A substrate-free layer, 0.43 nm thick, parallel to the (100) plane of tetragonal ditungsten nitride (I41/amd, no. 141) (at 300 K, for charge transport in the [001] direction in a slab of 2 atomic planes) was studied in PBEsol + non-self-consistent spin-orbit coupling on rescaled r2SCAN geometries (remark: not checked against measurements), where its G_ball/W equals 3.57 G₀/nm, its ballistic conductance per unit cross-sectional area equals 0.646 ×10¹⁵ S/m², its ballistic G/A as a fraction of the bulk value equals 0.913 and its conductivity relative to bulk at the same constant relaxation time equals 0.642.
A substitutional carbon impurity at the nitrogen site paired with a substitutional yttrium impurity at the aluminum site in aluminum nitride (ground-state configuration in each charge state) was studied in HSE06 (remark: not checked against measurements), where its ΔE^f (q = 0, hydrostatic, ΔV/V0 = -1.5%) equals 310 meV, its ΔE^f (q = 0, hydrostatic, ΔV/V0 = +1.5%) equals -302 meV, its ΔE_form (-2% biaxial strain, (001) plane, q = 0) equals 813 meV, its ΔE_form (+2% biaxial strain, (001) plane, q = 0) equals -836 meV, its change in defect formation energy at -1% strain under uniaxial stress along [100] for charge state 0, most favorable orientation equals 144 meV and its change in defect formation energy at +1% strain under uniaxial stress along [100] for charge state 0, most favorable orientation equals -150 meV.
The reaction O-WCl4* + Si2H6 → O-WHCl3* + SiH2(SiH3)Cl (ligand swap with a co-reactant; following O-H* + WCl5 → O-WCl4* + HCl; the grafted W is bonded to one O and one OH of the surface) on α-cristobalite SiO2(101) surface with a single-silanol density of 4.9 nm⁻² (cell cross-section 1.63 nm² parallel to the surface) was studied in RPBE//r2SCAN+rVV10 (remark: not checked against measurements; the reference surface relaxed to a lower form), where its E_ads of the unreacted molecule (negative = bound) equals 0.23 eV, its reaction energy from separated reactants to separated products equals -0.16 eV, its overall reaction energy at the best site found, separated reactants to separated products equals 0.17 eV, its energy of reaction from isolated reactants to adsorbed products, before any product desorbs equals 0.36 eV and its energy of desorption of the gaseous product equals -0.52 eV.
Within r2SCAN, Se on Si's site next to interstitial Ni in diamond cubic Si (Fd-3m) (in its lowest form at each charge) is found to have a lowest principal elastic dipole moment at charge +2 and EF = Ev (positive sign: defect expands the lattice) of 5.1 eV, an intermediate principal double-force moment of the defect (elastic dipole, positive = expansive), charge +2, Fermi level at the top of the valence band of 5.8 eV and a most positive principal value of the elastic dipole tensor for charge state +2, Fermi level pinned at the VBM (positive for an expansive defect) of 9.0 eV.
Within LAK on r2SCAN geometries, a Ga atom (bonded to 4 O; to 5 O without the defect; 1.45 Å from the defect) at an O vacancy (charge 0; the missing O was bonded to 3 Ga; nearest metals Ga at 1.4 Å, Ga at 2.2 Å, Ga at 2.8 Å, Zn at 3.3 Å and Ga at 3.3 Å) in a-Ga-Zn-O (cation ratio Ga:Zn = 2:1) (remark: such values missed their lab check; a learned potential made the glass) is found to have a ⁷¹Ga NMR quadrupolar coupling parameter C_Q of 11.7 MHz.
Within r2SCAN, an O atom (bonded to 1 Ga and 3 Zn; 2.89 Å from the defect) at interstitial H (charge +1; as a hydroxyl; nearest metals Ga at 2.5 Å, Zn at 2.6 Å, Zn at 2.7 Å, Ga at 2.8 Å and Zn at 3.0 Å) in amorphous Ga-Zn oxide (Ga:Zn = 1:2) (remark: such values missed their lab check; a learned potential made the glass; includes a lasting rearrangement of the glass) is found to have a ¹⁷O quadrupolar coupling constant C_Q of 1.31 MHz and an asymmetry ηQ of the quadrupole coupling tensor of 0.85.
Within PW6B95-D3(BJ)//ωB97X-D3(BJ), the product complex of the gas-phase abstraction Pt(CH3)2(cod) + F → Pt(cyclo[CH2CH2CHCHCH2CHCHCH])(CH3)2 + HF (doublet; cod: 1,5-cyclooctadiene) (remark: not checked against measurements) is found to have a H_rel (298 K, separated reactants as zero) of -223.7 kJ/mol.
Within r2SCAN+rVV10, a shorted capacitor of wurtzite Al0.67Sc0.33N (0001) on Mo(110) and under W(110) (8 cation planes thick, ordered alloy with zigzag chains of the rarer cation, bcc Mo and bcc W strained to fit the film, abrupt single-domain model, polarized toward the top interface) (remark: not checked against measurements) is found to have a zero-field surface-normal polarization of the local structure at mid-thickness (layered hexagonal P6₃/mmc phase taken as P = 0) of 109.4 μC cm⁻², an electric displacement field at the center of the film of 110.6 μC cm⁻², a relative change in out-of-plane lattice spacing from bulk to film center at the same in-plane lattice of 0.4 % and an average out-of-plane polar cation–anion displacement in the bulk of 0.50 Å.
The etch step (*N)2(*NH)Si(OH) + H2O(g) + H2O(g) → (*N)(*NH)Si(OH)2 + *NH + H2O(g) (H2O breaking the Si-N back bond (to *N), with a second H2O as the proton's relay) on β-Si3N4(0001) with 6.0 NH2 and 6.0 NH per nm² (1.50 nm² cell) was studied in HSE06-D3(BJ)//r2SCAN+rVV10 with a CCSD(T) cluster correction (remark: not checked against measurements), where its simultaneous adsorption energy of both reactant molecules (below zero when bound) equals -0.96 eV, its reaction energy from separated reactants to separated products equals 1.02 eV and its ΔE_rxn from isolated reactants to adsorbed products (before desorption) equals 0.71 eV.
A substitutional molybdenum impurity at the gallium site in gallium nitride (charge +1, spin 1, about C3v symmetry, nucleus: Ga with 4 N at 1.93 to 1.99 Å, 3.17 Å from the atom with the most spin, mean of 3 alike) was studied in DD-PBE0 on HSE06 geometries (remark: the isotropic part lacks core polarization), where its Fermi contact term for ⁶⁹Ga equals 51.7 MHz and its b(⁶⁹Ga) (axial hf term, A∥ = a + 2b) equals 2.67 MHz.
Within r2SCAN, a Zn atom (bonded to 4 O and 1 H; to 4 O without the defect; 1.93 Å from the defect) at an O vacancy holding one H (charge -1; as H on metal; the missing O was bonded to 1 In, 1 Ga and 1 Zn; nearest metals Ga at 1.8 Å, Zn at 1.9 Å, Zn at 2.5 Å, In at 2.7 Å and Ga at 3.6 Å) in amorphous indium gallium zinc oxide with an atomic ratio of In:Ga:Zn = 2:1:2 (remark: not checked against measurements; a learned potential made the glass; it may ionize in a larger cell; metals trap two of the electrons, and in HSE06 such forms are almost never as stable as charge +1; without the cell's charged background, about 0.2 eV higher per unit of positive charge; with the core hole its sign may differ) is found to have an initial-state contribution to the Zn 1s binding energy shift from the average over Zn atoms in the defect-free film of 0.39 eV and an initial-state Zn 1s core-level shift (CLS) from the same atom's binding energy in the pristine structure of -0.34 eV.
Within r2SCAN, a substitutional nitrogen impurity at the oxygen site paired with an oxygen vacancy defect in romarchite (tin monoxide) (defect charge +1, C1 point symmetry) is found to have a ⟨d(N–Sn)⟩ over 2 Sn neighbors of the defect N of 2.151 Å and a total magnetic moment (spin contribution) of 0 μB.
Within PBE0-D3(BJ)//ωB97X-D3(BJ), the gas-phase formation of In(NH2)3 and CH4 from In(CH3)(NH2)2 and NH3 by protonolysis (remark: the same calculation in ωB97M-V missed its lab check on activation energies) is found to have an activation enthalpy at 298 K relative to the separated reactants on the singlet surface of 92.7 kJ/mol.
bismuth cluster (n = 4) on a bare TaC(100) substrate (lowest total energy among the structures sampled, no cluster-surface reaction) was studied in PBEsol (remark: the same calculation in r2SCAN+rVV10 missed its lab check), where its per-atom dissociation energy of the supported cluster into isolated adatoms equals -0.22 eV, its E_detach (one atom to an isolated adatom) equals -0.10 eV, its Eb = (E_slab + n E_atom − E_cluster/slab)/n equals 3.01 eV and its fragmentation energy into adsorbed clusters of 2 and 2 atoms equals -0.39 eV.
Within LDA, a bilayer of BiTeCl (Te-Bi-Cl from the bottom) on BiTeCl (Cl-Bi-Te from the bottom) in AcB AcB stacking (sites lettered from the bottom, anions in capitals) (remark: not checked against measurements) is found to have a theoretical Eg of 1.08 eV.
Within r2SCAN, a substitutional magnesium impurity at the aluminum site paired with a substitutional magnesium impurity at the aluminum site in sapphire (alumina) (ground-state configuration in each charge state) (remark: not checked against measurements) is found to have a relaxation volume in charge state 0 of 9.5 Å^3.
Within HISS, an O vacancy near the interface of amorphous Al2O3 on monolayer WSe2 (3.8 Å into the amorphous Al2O3 from interface 2, at a site bonded to 3 Al, Fermi level at the VBM of monolayer WSe2, against O2 molecules) (remark: one site in one model; not checked against measurements) is found to have a defect formation energy in charge state +1 of 4.71 eV.
Within LAK on r2SCAN geometries, 1.4×10²¹ cm⁻³ Zn-doped GaAlAs2 (P-4m2 host, Al-site dopant fraction 12.5%) (ordered alloy supercell, periodic charge-neutral doping, pristine r2SCAN lattice constants, SOC not included) (remark: the same calculation in HSE06 missed its lab check) is found to have an increase in the optical gap ΔEg,opt of 0.185 eV, a hole effective mass from the plasma frequency of 0.522 m0 and an unscreened plasma energy ħω_p of 1.90 eV.
Within r2SCAN ΔSCF on r2SCAN+rVV10 geometries, an F atom (bonded to S, and to Ni of the surface) of intact adsorbed SF4 on bare NiSi(010), in the setting Pnma, whose b is the shortest axis (coverage 0.89 per nm²) (remark: not checked against measurements; the thin slab distorts; the surface is metastable, as it has a lower form; at best metastable, as a reacted form is lower) is found to have a F 1s XPS chemical shift from F in the 1.66 Å F–S bond of gas-phase SF4 (work function of the adsorbate-free surface added) of -4.18 eV, an initial-state part of the F 1s shift (relative to F bonded to S in gaseous SF4, 1.66 Å from its heavy neighbour, after adding the adsorbate-free surface's work function) of -0.70 eV and a final-state (screening) part of the F 1s shift (relative to F bonded to S in gaseous SF4, 1.66 Å from its heavy neighbour, after adding the adsorbate-free surface's work function) of -3.48 eV.
Within HISS, interstitial hydrogen near the interface of a HfO2/SiO2 stack on Si0.75Ge0.25(001) strained to the Si lattice (0.3 Å into the amorphous SiO2 from interface 4, the lower (001) face of Si0.75Ge0.25 against SiO2, bonded to 1 O at charge +1, bonded to 1 Si at charge -1) (remark: one site in one model; one charge is only metastable; its rebonding leaves an atom further out short of a bond; not converged with the cell's size; its depth differs with its charge; the same calculation in HSE06 missed its lab check) is found to have a (0/-1) charge transition level above the VBM of Si0.75Ge0.25 of -0.59 eV.
Nickel vacancy migration in cubic trinickel silicide (Pm-3m, no. 221) (native-atom diffusion, not impurity diffusion) was studied in r2SCAN (remark: not checked against measurements; an upper bound; activation energies built on it missed their lab check), where its migration energy for three-dimensional diffusion equals 1.11 eV.
An O atom (bonded to 4 In; 2.84 Å from the defect) at an O vacancy holding one H (charge +1; as H on metal; the missing O was bonded to 1 In, 1 Ga and 1 Zn; nearest metals Zn at 1.9 Å, In at 2.2 Å, In at 3.0 Å, Zn at 3.1 Å and Zn at 3.1 Å) in amorphous indium gallium zinc oxide with an atomic ratio of In:Ga:Zn = 2:1:3 was studied in r2SCAN (remark: such values missed their lab check; a learned potential made the glass; includes a lasting rearrangement of the glass), where its ¹⁷O quadrupolar coupling constant C_Q equals 2.41 MHz and its asymmetry ηQ of the quadrupole coupling tensor equals 0.68.
Within r2SCAN+rVV10, a 4-layer stack of GaS in AbbA CaaC AccA CaaC stacking (sites lettered from the bottom, anions in capitals) (remark: not checked against measurements) is found to have a wavefunction weight on layer 1 from the bottom at the conduction band edge Ec of 7 %, a wavefunction weight on layer 2 from the bottom at the conduction band edge Ec of 35 %, a wavefunction weight on layer 3 from the bottom at the conduction band edge Ec of 43 % and a wavefunction weight on layer 4 from the bottom at the conduction band edge Ec of 15 %.
Within r2SCAN-D4//ωB97X-D3(BJ), the gas-phase formation of Si(OCH3)3(OCHO) and CH3OH from Si(OCH3)4 and HCOOH by protonolysis is found to have an enthalpy change of the reaction at 298 K of 15.7 kJ/mol.
Within ωB97M-V//ωB97X-D3(BJ), the reactant complex of the gas-phase ligand exchange Sc(Me-amd)Cp2 + BH3 → ScHCp2 + BH2N(C(CH3)(NCH3))(CH3) (singlet; Me-amd: N,N'-dimethylacetamidinate) (remark: not checked against measurements) is found to have a H_rel (298 K, separated reactants as zero) of -104.4 kJ/mol.
Within r2SCAN, interstitial H near the Ge(001)/Al2O3 interface (0.7 Å into the amorphous Al2O3 from interface 1, the upper (001) face of Ge against Al2O3, bonded to 1 O at charge +1, bonded to 1 O at charge -1) (remark: one site in one model; shallow levels aren't counted; includes a wider rearrangement of the stack; the H stays a proton, with its electrons on the stack's own atoms; its depth differs with its charge) is found to have a stable charge state at the Ge VBM of 1 e and a most stable charge state for a Fermi level at the Ge conduction-band edge of -1 e.
Within rev-vdW-DF2//r2SCAN+rVV10, the ligand transfer F* + SnCl4 → Cl* + SnFCl3, which hands Cl to a top Al atom (originally bonded to 6 F) on sixfold-coordinated site on the α-AlF3 (01-12) surface (simulation cell with a 1.92 nm² cross-section parallel to the surface) (remark: not checked against measurements) is found to have an adsorption energy E_ads prior to reaction, with negative values for exothermic adsorption of -1.11 eV, a reaction energy from the separated reactants to the separated products of 0.68 eV, an energy of reaction from the isolated reactants to the adsorbed products, without desorption of -1.00 eV and a ΔE_des of the gaseous product of 1.67 eV.
Within r2SCAN, an O atom (neighbours Zn at 1.90 Å (which has 3 O), Zn at 2.02 Å (4 O), Zn at 2.09 Å (4 O), In at 2.24 Å (5 O); 2.25 Å from the defect) at an O vacancy holding one H (charge +1; as H on metal; the missing O was bonded to 4 Zn; nearest metals Zn at 1.9 Å, Zn at 2.0 Å, Zn at 2.1 Å, Zn at 2.1 Å and Zn at 3.5 Å) in amorphous In-Zn oxide (In:Zn = 1:5) (remark: such values missed their lab check; a learned potential made the glass; the sign means little, as η is near 1) is found to have a ¹⁷O quadrupolar coupling constant C_Q of 2.23 MHz and an asymmetry ηQ of the quadrupole coupling tensor of 0.85.
the reaction Ni(iPr-amd)2(g) + Al(CH3)3(g) → NiAl(s) + 2 CH3CH(CH3)NC(CH3)NC(CH3)CH3(g) + 3/2 C2H4(g) + 5/2 H2(g) (iPr-amd: N,N'-diisopropylacetamidinate) was studied in optB88-vdW//rev-vdW-DF2 (remark: this method missed its lab check, putting depositions too far uphill), where its reaction energy without zero-point or thermal corrections equals 1.22 eV, its ΔG at 200 °C with each gas at 1 bar equals -1.96 eV, its ΔG at 300 °C with each gas at 1 bar equals -2.50 eV and its ΔG at 400 °C with each gas at 1 bar equals -3.05 eV.
the gas-phase formation of Nb(NH2)2Cl3 and HCl from Nb(NH2)Cl4 and NH3 by protonolysis was studied in CCSD(T)//ωB97X-D3(BJ) (remark: the same calculation in ωB97M-V missed its lab check on activation energies; a lower saddle may exist; its basis overbinds saddles with such heavy atoms, so the barrier is probably too low), where its activation enthalpy at 298 K relative to the separated reactants on the singlet surface equals 49.1 kJ/mol.
A Si atom (bonded to 4 O at 1.60 to 1.63 Å; 3.9 Å from the defect's centre; 1.7 Å into the amorphous SiO2 from the SiO2/HfO2 interface nearest the channel's upper face) at interstitial O (charge 0; 1.1 Å into the amorphous SiO2 from the Si/SiO2 interface at the channel's upper face) in a stack of HfO2/SiO2 gate stack on Si(001) was studied in PBEsol ΔSCF on HSE06 geometries (remark: atoms' shifts narrowly missed their lab check; one small model of the interface; atoms move off their sites; the frozen core made Si's shifts 12% too large in test molecules), where its Si 2p core-level shift relative to the same atom in the defect-free structure equals -0.05 eV, its initial-state contribution to the Si 2p core-level shift relative to the same atom without the defect equals -0.06 eV and its final-state (screening) contribution to the Si 2p binding energy shift relative to the same atom in the defect-free structure equals 0.01 eV.
Within HSE06 on r2SCAN geometries, an O atom (bonded to 1 In and 2 Ga; to 2 In and 2 Ga without the defect; 2.42 Å from the defect) at an O vacancy holding two H (charge 0; as two H on metals; the missing O was bonded to 3 In and 1 Ga; nearest metals In at 2.1 Å, Ga at 2.2 Å, In at 2.4 Å, In at 2.4 Å and Ga at 3.7 Å) in amorphous indium gallium zinc oxide with an atomic ratio of In:Ga:Zn = 3:2:1 (remark: such values missed their lab check; a learned potential made the glass; the sign means little, as η is near 1) is found to have a ¹⁷O quadrupolar coupling constant C_Q of -3.56 MHz.